Computed values

At the optB86b-vdW level, HfTe2Se (space group Pm) shows a density of states within about 0.4 eV of the Fermi level of 0.284 states/eV per atom. At the vdW-DF3-opt1 level, Bi replacing In (Bi_{In}) (site 1 of 2) in In3Te4 (space group R-3m, No. 166) (on 1 of 12 sublattice sites) shows a density of states within about 0.4 eV of the Fermi level of 0.296 states/eV per atom. At the OFR2 level, Sr substituting for Ba in BaAgSi (space group P213) (1 in 8) shows a density of states within about 0.4 eV of the Fermi level of 0.516 states/eV per atom. At the r²SCAN level, a neutral Cu vacancy (V_{Cu}) (3-fold site) in Cu4Sr3As4 (space group P-3m1, No. 164) (calculated in a cell of 33 atoms) shows a density of states within about 0.4 eV of the Fermi level of 0.417 states/eV per atom. According to HSE06, AgPt2Mn (space group P4/mmm, No. 123) has a density of states within about 0.4 eV of the Fermi level of 0.323 states/eV per atom and a largest spin moment on one atom of 4.350 μB. According to HSE06, Fe replacing Ta (Fe_{Ta}) (3-fold site) in AlTa4C3 (space group P63/mmc, No. 194) (12.5% Fe-doped) has a density of states within about 0.4 eV of the Fermi level of 0.191 states/eV per atom. At the WC level, a neutral Au vacancy (V_{Au}) in Zn3Au4Sc (space group P4/mmm, No. 123) (calculated in a cell of 32 atoms) shows a density of states within about 0.4 eV of the Fermi level of 0.380 states/eV per atom. According to optB88-vdW, Al2CrTa3C2 (space group P3m1, No. 156) has a density of states within about 0.4 eV of the Fermi level of 0.474 states/eV per atom. At the rMS-RPBEl level, a neutral Zn-on-Pd antisite in Mg3PtPd2Zn3 (space group P-62m) (27-atom cell) shows a density of states within about 0.4 eV of the Fermi level of 0.344 states/eV per atom. At the PBEsol level, W replacing Cr (W_{Cr}) (site 1 of 2) in Cr3C2 (chrome carbide) (space group Cmcm, No. 63) (on 1 of 18 sublattice sites) shows a density of states within about 0.4 eV of the Fermi level of 0.741 states/eV per atom. At the vdW-DF-C09 level, NbTa3BaO6 (space group Pmmm, No. 47) shows a density of states within about 0.4 eV of the Fermi level of 0.229 states/eV per atom. According to MS-B86bl, a neutral Nb antisite on the Te site (Nb_{Te}) (site 1 of 2) in W3NbSe6Te2 (space group P3m1, No. 156) (calculated in a cell of 36 atoms) has a density of states within about 0.4 eV of the Fermi level of 0.352 states/eV per atom.